Simulation summary

HSE12 run on monoclinic ordered CdSiSb0.5As1.5 (space group C2) finished: direction-averaged hole mass mh (harmonic mean) = 0.169 m0
r2SCAN+D3(BJ) run on monoclinic ordered HfS1.75Se0.25 (space group Cm), isolated sheet, 2-layer (remark: doubtful) finished: electron effective mass m* = 0.45 m0
BEEF-vdW run on (001) orthorhombic ordered Hf0.5Ti0.5WO4 surface (space group Immm), 3.4 Å thick layer finished: DOS within ~0.2 eV of EF = 0.595 states/eV per atom
r2SCAN+SOC run on LuIr3B2 (space group P6/mmm), neutral Lu vacancy, 36-atom cell, from the pure elements (remark: doubtful: it includes the strain energy of another functional's geometry) finished: E_f = 3.91 eV
hybrid DFT (HSE06) run on Ba3Pd7In2 (space group C2/m), Tl substituting for In, 1 in 6 finished: DOS within ~0.4 eV of EF = 0.344 states/eV per atom
r2SCAN+SOC run on rhombohedral Cl2CoO8 (space group R-3) finished: computed VBM–CBM gap = 1.83 eV
TM run on Au4Cu (space group I4/m), (100) surface, 12.8 Å film finished: DOS within ~0.2 eV of EF = 0.276 states/eV per atom
DFT (PBEsol) run on (110) tetragonal MgScY2 surface (space group P4/mmm), 7.4 Å thick layer finished: surface formation energy = 1.08 J m⁻²